[DFT (r2SCAN)] SrMgAl4 (P6/mmm, hexagonal) (remark: doubtful: two programs disagree under PBEsol): mean first-shell distance at the Al site = 2.791 Å
[DFT (r2SCAN)] Al5N3As2 (C2, monoclinic): mean first-shell distance at the Al site = 1.955 Å
[DFT (PBEsol)] Al5BP6 (C2/m, monoclinic): mean first-shell distance at the Al site = 2.499 Å